Calculated properties

Formula; Symmetry; Case; Functional; Defect formation energy [eV]
SiGe; Pmna; neutral silicon-on-germanium antisite (Si_Ge), -3% biaxial (001) strain, 32-atom supercell, Ge-rich conditions; PBEsol; -0.1